{"formula": "tetragonal SnAg2Cs2S4", "sg": "No. 132", "xc": "DFT (r2SCAN)", "crystallographic density Dx [g/cm3]": 4.41, "energy above the lowest-energy combination of other phases [meV per atom]": 36, "E_coh per atom [eV per atom]": 3.24, "expt.": "SnAg2Cs2S4 (orthorhombic): density 4.796 g/cm³ (calculated from X-ray cell)"}
{"formula": "CoO2", "sg": "P-3m1", "xc": "DFT-PBE", "crystallographic density Dx [g/cm3]": 4.19, "energy above the lowest-energy combination of other phases [meV per atom]": 64, "E_coh per atom [eV per atom]": 4.62, "DOS at the Fermi level [per eV per atom]": 0.64}
{"formula": "KNa2CuO2", "sg": "I4mm", "xc": "r2SCAN+rVV10", "crystallographic density Dx [g/cm3]": 3.03, "energy above the lowest-energy combination of other phases [meV per atom]": 6, "E_coh per atom [eV per atom]": 3.42}
{"formula": "zincblende BP", "sg": "No. 216", "xc": "DFT (r2SCAN)", "crystallographic density Dx [g/cm3]": 2.97, "energy above the lowest-energy combination of other phases [meV per atom]": -294, "E_coh per atom [eV per atom]": 5.27, "expt.": "density 2.97 g/cm³ (sphalerite, theoretical (X-ray) density), cohesive energy 5.04 eV per atom (heats of formation)"}
{"formula": "cubic MnNbSb", "sg": "No. 216", "xc": "DFT (r2SCAN)", "crystallographic density Dx [g/cm3]": 7.96, "E_coh per atom [eV per atom]": 4.22, "DOS at the Fermi level [per eV per atom]": 0.341}
{"formula": "HoCoSn", "sg": "Pnma", "xc": "DFT (r2SCAN)", "crystallographic density Dx [g/cm3]": 9.20, "energy above the lowest-energy combination of other phases [meV per atom]": 39, "DOS at the Fermi level [per eV per atom]": 0.52}
{"formula": "monoclinic AlSr2H4I3", "sg": "No. 4", "xc": "r2SCAN+rVV10", "crystallographic density Dx [g/cm3]": 3.65, "energy above the lowest-energy combination of other phases [meV per atom]": 44, "E_coh per atom [eV per atom]": 3.13}
{"formula": "cubic Re3Ge3As4", "sg": "No. 229", "xc": "DFT (r2SCAN)", "crystallographic density Dx [g/cm3]": 10.56, "E_coh per atom [eV per atom]": 4.57, "DOS at the Fermi level [per eV per atom]": 0.31}